Calculated properties

Compound  Case  Theory  Remark  Result
MeOH adsorbed on diamond(100)-(2×1), with one H on each dimer atom  molecularly adsorbed at 0.99 per nm²  r2SCAN+rVV10  -  shortest adsorbate-surface H···H contact (non-bonded) 2.08 Å; largest change in d(O–H) from the free to the adsorbed molecule 0.002 Å; largest change in d(C–H) from the free to the adsorbed molecule 0.001 Å; largest change in d(C–O) from the free to the adsorbed molecule 0.000 Å
HNMe2 adsorbed on α-cristobalite SiO2(101) with 4.9 Si-CH3 per nm²  molecularly adsorbed at 0.61 per nm²  r2SCAN+rVV10  -  shortest adsorbate-surface H···H contact (non-bonded) 2.13 Å
C2H6 adsorbed on H-terminated Si(111), with one H on each top Si atom  molecularly adsorbed at 0.87 per nm²  r2SCAN+rVV10  -  shortest adsorbate-surface H···H contact (non-bonded) 2.50 Å; largest change in d(C–H) from the free to the adsorbed molecule 0.001 Å; largest C-C bond length change, adsorbed minus free molecule 0.000 Å
SiMe4 adsorbed on TiN(111), with a full layer of NH in the places of the next N  molecularly adsorbed at 1.08 per nm²  r2SCAN+rVV10  an idealized termination  shortest adsorbate-surface H···H contact (non-bonded) 2.10 Å